First-principles data

Y2InSc3O6 (yttrium indium scandium oxide) (C2/m); r2SCAN; electronic density of states near the Fermi level (within about 0.4 eV): 0.320 states/eV per atom; highest Gamma-point phonon wavenumber of the calculated cell: 634.1 1/cm; alloy formation enthalpy from the R-3m parent compounds YScO2 and InScO2: 23.48 meV atom⁻¹
Sr3VAsO8 (R3m); HISS; calculated minimum direct energy gap: 6.680 eV